Fe6Co4NiPt (C2/m, no. 12) by EAM (force field) (remark: doubtful: it relaxed to a cell whose proportions differ from the given one's by over 8%) -> bulk modulus K 199 GPa
indium(III) phosphide by PET-MAD-S 1.6 (machine-learned potential) -> bulk modulus K 64 GPa; vs lab value: bulk modulus = 71.1 GPa (zincblende, ultrasonic)
Cd3SSeTe (Imm2, no. 44) by Stillinger-Weber (force field) -> bulk modulus K 50 GPa
Sc3InAlN5 (R3m, no. 160) by MACE-MPA-0+D3(BJ) (machine-learned potential) -> bulk modulus K 214 GPa
MgGa2SnN4 (Pm, no. 6) by GGA-PBEsol -> bulk modulus K 152 GPa
BaPd2PAs (P4/mmm, no. 123) by PET-OMAD-S (machine-learned potential) -> bulk modulus K 58 GPa
SnGe3Sb4 (P-3m1, no. 164) by PET-OMAD-S (machine-learned potential) -> bulk modulus K 59 GPa
MoWPt3Au3 (I4mm, no. 107) by MACE-MPA-0 (machine-learned potential) -> bulk modulus K 196 GPa